First-principles data

compound  method  remark  result
cubic ZnS (110) on CuInS2 (110)  r2SCAN+rVV10  -  work of separation 1.27 J/m²; shortest distance across 2.29 Å; interface dipole -0.0327 eV
bilayer GeAsSe  r2SCAN+rVV10  -  work of separation 0.275 J/m²; shear stiffness 21.8 GPa/nm; gap between the layers' outermost nuclei 2.64 Å
TiAl3 (112) on YSi (010), coincidence cell 3  r2SCAN+rVV10  -  work of separation 1.86 J/m²; shortest distance across 2.83 Å; contact potential 1.74 eV
ThTe (100) on MoSe2 (0001)  r2SCAN+rVV10  this method failed a lab check: work of separation  work of separation 1.68 J/m²
Fm-3m TiN(100) on R3m KBrO3(11-20)  r2SCAN+rVV10  this method failed a lab check: work of separation  work of separation 2.41 J/m²
Cu2ZnGeSe4 (001) on ZnSe (100)  r2SCAN+rVV10  -  work of separation 1.11 J/m²; shortest distance across 2.38 Å; interface dipole -0.585 eV
ScPd3 (111) on Au (111)  r2SCAN+rVV10  -  work of separation 3.25 J/m²; shortest distance across 2.80 Å; contact potential -0.714 eV
Ni (111) on ScSb (100)  r2SCAN+rVV10  -  work of separation 2.60 J/m²; shortest distance across 2.49 Å; contact potential 0.699 eV
P-6m2 WC(10-10) on Pbam PbZrO3(001)  r2SCAN+rVV10  this method failed a lab check: work of separation  work of separation 1.52 J/m²
Hf2Si (211) on Ru (0001), coincidence cell 2  r2SCAN+rVV10  -  work of separation 4.80 J/m²; shortest distance across 2.34 Å; contact potential -0.869 eV
Al (111) on Ba2ZnBi2 (010)  r2SCAN+rVV10  this method failed a lab check: work of separation  work of separation 0.806 J/m²
Ni3Si (100) on Ag (111), coincidence cell 2  r2SCAN+rVV10  -  work of separation 3.29 J/m²; shortest distance across 2.58 Å; contact potential 0.539 eV